Calculated properties

[DFT (LDA)] molybdenum tungsten sulfide MoW2S6 (space group Cm), two-dimensional crystal, 1-layer-thick film: ionization energy = 6.06 eV
[MACE-MPA-0+D3(BJ) (machine-learned potential)] demicheleite-(Cl) (bismuth sulfide chloride), As replacing S, 1 out of 8 (remark: doubtful: it relaxed to a cell whose proportions differ from the given one's by over 8%): substitution energy = 1.67 eV
[MS2] molybdenum disulphide, two-dimensional crystal: calculated widest gap near the Fermi level = 1.638 eV, calculated gap between filled and empty levels = 1.638 eV
[DFT (PBEsol)] tantalum niobium carbide TaNbC, (11-20) thin film, roughly 9 Å in thickness, outermost Ta sites occupied by W: calculated band gap = 0.00 eV